Formula & Symmetry & System & Functional & Remark & Result \\
\hline
MgFeF4 & C2/c & - & PET-OMat-S (machine-learned potential) & without LO-TO splitting & highest phonon wavenumber at q = 0 (without LO–TO splitting) 460 cm^-1 \\
InAlAsSb & Pmn2$_1$ & (100) face, 19.5-Å-thick slab & HSE06 hybrid DFT & - & calculated lowest direct bandgap 1.530 eV \\
aluminum tin telluride Al$_2$SnTe & I-42d & - & r2SCAN meta-GGA & doubtful & m$_h$* (harmonic average over directions) 0.217 m_0 \\
NbMoGe4 & C2/m & - & r2SCAN meta-GGA & - & ΔH$_f$ -0.17 eV per atom \\
Mg$_5$La$_6$Ag intermetallic & Cmmm & (010) face, 16.5-Å-thick slab & HSE06 hybrid DFT & - & electronic DOS in a window of about ±0.2 eV centered on the Fermi energy 0.981 states/eV per atom \\
Au5Zn2Al2 & C2/m & (001) surface, 10.4 Å film & rev-vdW-DF2 & - & vacuum work function 4.82 eV \\
SnSiGeSe$_6$ & C2 & - & r2SCAN meta-GGA & - & electron effective mass m* 0.40 m_0 \\
PuOI & P4/nmm & - & LDA+U & - & largest local spin magnetic moment μ$_{spin}$ 5.078 μ_B \\
MgBeZn2O4 & I-42m & - & DFT (PBEsol) & - & strong optical absorption onset E$_{onset}$ at 10 μm⁻¹ 3.687 eV; reflectance R at λ = 589 nm 12.66 %; RI at 589 nm 2.104; extinction coefficient k at 589 nm 0.006; RI at 193 nm 2.057; extinction coefficient k at 193 nm 0.482 \\
Au$_2$SnBi intermetallic & Pmmn & (100) face, 8.8-Å-thick slab & vdW-DF3-opt1 & - & calculated electronic band gap 0.00 eV \\
L12 TiRh$_3$ & - & - & AM05 & - & electronic DOS in a window of about ±0.4 eV centered on the Fermi energy 0.901 states/eV per atom \\
magnesium zinc sulfide MgZn$_3$S$_4$ & Cm & (010) face, 7.7-Å-thick slab & SG4 & - & ionization potential 6.11 eV \\